- amorphous InGaZnO4, Zn atom (with a share of the trapped electrons; neighbours O at 1.94, 2.02 and 2.11 Å; nearest metal Ga at 2.58 Å; 1.56 Å from the defect) at an O vacancy holding one H (charge -1; as H on metal; the missing O was bonded to 1 In and 2 Ga; nearest metals Ga at 1.5 Å, Zn at 1.6 Å, Zn at 2.3 Å, Ga at 2.5 Å and Ga at 3.0 Å): r2SCAN ΔSCF (remark: not checked against measurements; a learned potential made the glass; metals trap two of the electrons, and in HSE06 such forms are almost never as stable as charge +1; without the cell's charged background, about 0.2 eV higher per unit of positive charge) Zn 2p BE shift vs. mean Zn BE of the defect-free film -0.15 eV